Calculated properties

When ordered Mg0.5Cd0.5Te [#8] is calculated with PBEsol, the polycrystalline shear wave velocity is 1.589 km s⁻¹ and the ΘD (elastic) is 164.6 K.